Computed values

| formula | system | method | remark | σ_peak (O K-edge absorption, 1st of 2 peaks) [Mb] | O K-edge absorption cross section at the 2nd of 2 peaks [Mb] |
|---|---|---|---|---|---|
| amorphous InGaZnO4 | O atom (neighbours Ga at 1.84 Å (which has 4 O), In at 2.06 Å (4 O), In at 2.22 Å (6 O); 2.46 Å from the defect) at an O vacancy (charge +2; the missing O was bonded to 2 In and 1 Ga; nearest metals Ga at 2.1 Å, In at 2.5 Å, In at 2.5 Å, Ga at 2.6 Å and Ga at 3.3 Å), 1 eV broadening, energy scale calibrated to ZnO's measured peak | r2SCAN with a full core hole | not checked against measurements; a learned potential made the glass | 0.97 | 0.58 |